Simulation summary

1. cubic RhAl (Pm-3m), random substitution of rhodium by aluminum, 11.8 per 100 lattice sites, or 24% of the Rh sites: r2SCAN on PBEsol geometries (remark: a cell changed shape, which a film might not allow) density of states at the Fermi level 0.35 states/(eV atom)
2. hexagonal WC (P-6m2), free-standing wire, 0.85 nm across and running along [2-1-10],, 16 atoms per repeat, as W8C8: PBEsol on rescaled r2SCAN geometries (remark: functionals differ widely on its moments; its moments gain little, and may vanish with more k-points) density of states at the Fermi level 0.558 states/(eV atom)